Computed values

Task: estimate the r2SCAN meta-GGA result for SrCeNi2Ge4 (space group Amm2).
Answer: electric field gradient Vzz at Sr 1.77 ×10²¹ V/m², η of the EFG at Sr 0.86, Sr quadrupolar coupling magnitude 13.0 MHz and highest ν_NQR(Sr) 2.04 MHz